{"compound": "LiCl", "space_group": "P6₃mc", "method": "the RPA on a second structure type (on r²SCAN's orbitals)", "RPA relative energy of the rock-salt structure [meV/atom]": -3}
{"compound": "BaO", "space_group": "P6₃/mmc", "method": "the RPA on a second structure type (on r²SCAN's orbitals)", "RPA relative energy of the rock-salt structure [meV/atom]": -59}